Computed values

| Formula | Space group | Method | Result |
|---|---|---|---|
| Na2SbBr5 | C2, No. 5 | r2SCAN+rVV10 | mass density 3.79 g/cc; ΔE vs. competing phases 50 meV atom⁻¹; atomization energy per atom 2.73 eV/atom |
| Al4GeC4 | P63mc, No. 186 | r2SCAN | enthalpy of formation -0.05 eV/atom |
| InSbSi2Se6 | P-31c, No. 163 | r2SCAN+rVV10 | total magnetic moment per atom 0.00 Bohr magnetons per atom |
| Ba2Sr2AsPH2 | P21/m, No. 11 | a fit to the RPA's screening (on r2SCAN's bands) | inverse range of the dielectric screening 1.17 Å⁻¹ |